Task: estimate the HISS+SOC result for Cs2SnHg2Te4 (C2/m).
Answer: calculated energy gap 0.9 eV

Task: estimate the r2SCAN+SOC result for Pd6ZnIn5 (C2/m).
Answer: calculated energy gap 0.0 eV

Task: estimate the PBEsol+SOC result for the (100) surface of UCu2Ge2 (I4/mmm) (6.0 Å film).
Answer: calculated energy gap 0.0 eV
In experiments on bulk UCu2Ge2 (ThCr2Si2 type, I4/mmm), the band gap is 0 eV (a metal, no gap).

Q: What does hybrid DFT (HSE06) give for Al2In4N5As (Cm)?
A: The calculated energy gap is 0.9 eV.